DFT results

1. tetragonal Nb2Ir6Al3Si (No. 107): MACE-MPA-0 (machine-learned potential) polycrystalline shear wave velocity 2.981 km/s, elastic-constant Debye temperature T_D 408.4 K
2. orthorhombic GaAl3Sb2As2 (No. 38): DFT (r2SCAN) hole effective mass (harmonic mean over directions) 0.191 m_0, shear modulus (VRH average) 38.27 GPa, VRH Young's modulus 95.61 GPa, Poisson's ratio (Voigt–Reuss–Hill average) 0.249, Vickers hardness predicted by an empirical model 5.779 GPa, longitudinal acoustic velocity (polycrystalline average) 5.132 km/s